Computed values

When the point defect Nb_Ti in tetragonal SrTiO3 (I4/mcm) (on 1 of 8 sublattice sites) is calculated with PBEsol, the substitution energy is 1.1 eV. When W (Pm-3n) is calculated with optB88-vdW, the DOS within ~0.4 eV of EF is 0.413 states/eV per atom. When the point defect Cd_Mg (12-fold site) in Mg6ZnIn2 (P-62m) (on 1 of 18 sublattice sites) is calculated with r2SCAN, the DOS within ~0.4 eV of EF is 0.366 states/eV per atom. When the point defect V_S⁰ (site 2 of 3) in 6H-ZnS (periodic cell with 36 atoms) is calculated with HSE06, the calculated max. energy gap near EF is 2.958 eV and the calculated occupied-unoccupied gap is 2.958 eV. Experimentally, undoped ZnS (6H, P63mc) has a band gap of 3.84 eV.